Calculated properties

Formula, System, Method, Remark, Result
reaction RuO(cod)* → RuO* + cod* on Ru(0001), "cod: 1,5-cyclooctadiene", optB88-vdW//rev-vdW-DF2, this method puts whole depositions too far uphill, "reaction energy relative to isolated adsorbed species, without coadsorbate interactions 0.52 eV"
*MoOF3 → *MoF3 + *O over Mo(111), -, RPBE//rev-vdW-DF2, this method puts whole depositions too far uphill, "reaction energy relative to isolated adsorbed species, without coadsorbate interactions -0.46 eV"
clean (001) facet of m-HfO2, "etch step (*Cl)3(*O)(*OH)HfCl → the surface without it + HfCl4(g) (HfCl4 leaving; once the site has reacted with 4 HCl), 1.06 nm² cell", RPBE//r²SCAN+rVV10, "not checked against measurements; the surface is metastable, as it has a lower form", overall reaction energy to the desorbed products -1.47 eV; E_des(product) 0.72 eV
amorphous SiO2 film surface with an areal OH density of 4.1/nm², "reaction O-H* + Hf(NMe2)4 → O-Hf(NMe2)3* + HNMe2 (Hf(NMe2)4 = tetrakis(dimethylamido)hafnium) at a full inhibitor layer of 1,3-dimethylimidazol-2-ylidene (bound by IMe + H* → C5H9N2*; 0.7 per nm²), 1.45 nm² cell", ωB97M-V//r²SCAN+rVV10, not checked against measurements; one patch of a glass that a learned potential made; the slab has a lower form, "final-state energy with products adsorbed, relative to reactants at infinite separation -2.53 eV; overall energy change of reaction from isolated reactants to isolated products -2.25 eV"